First-principles data

## a-InGaZnO4 (low density, 5.53 g/cc), O atom (neighbours Zn at 1.90 Å (which has 4 O), Ga at 1.95 Å (5 O), Zn at 1.98 Å (4 O), In at 2.32 Å (6 O)), quenched sample no. 1, free of defects, convolved with a 1 eV broadening function, energies calibrated on the observed peak of ZnO
LAK with a full core hole on r²SCAN geometries results
remark: such values missed their lab check; a learned potential made the glass
X-ray absorption onset E_onset at the O K edge (0.25 Mb criterion): 532.38 eV
center of mass of the O K-edge XAS spectrum between 528 and 548 eV: 538.65 eV
1st peak energy in O K-XANES (of 3 peaks): 534.4 eV
energy position of oxygen K-edge XANES peak 2 of 3: 539.1 eV
position of the 3rd of 3 oxygen K-edge X-ray absorption peaks: 545.7 eV